DFT results

crystal  space group  method  cell volume per atom [Å³ per atom]
Y2Hf2O7  Cmmm  DFT-HSE06  12.8